DFT results

When (NH4)2SrFe(CN)6 (space group P21/c) is calculated with r2SCAN+rVV10 shifted to the HSE06 gap, the refractive index at long wavelengths is 1.70, the electronic permittivity is 2.88, the refractive index at 589 nm is 1.72, the birefringence at long wavelengths is 0.014, the birefringence at 589 nm is 0.016 and the Abbe number is 36. When C16H10N4O4 (space group P-1, #2) is calculated with r2SCAN+rVV10 shifted to the HSE06 gap, the refractive index at long wavelengths is 1.77, the electronic permittivity is 3.14, the refractive index at 589 nm is 1.83, the birefringence at long wavelengths is 0.356, the birefringence at 589 nm is 0.407 and the Abbe number is 18. We ran r2SCAN shifted to the HSE06 gap on HfTaO3N (space group P21, #4) and found that its refractive index at long wavelengths is 2.36, its electronic permittivity is 5.56, its refractive index at 589 nm is 2.43, its birefringence at long wavelengths is 0.095, its birefringence at 589 nm is 0.110 and its Abbe number is 27. We ran r2SCAN shifted to the HSE06 gap on Ca2ScF7 (space group P21/c, #14) and found that its refractive index at long wavelengths is 1.52, its electronic permittivity is 2.30, its refractive index at 589 nm is 1.52, its birefringence at long wavelengths is 0.006, its birefringence at 589 nm is 0.006 and its Abbe number is 95.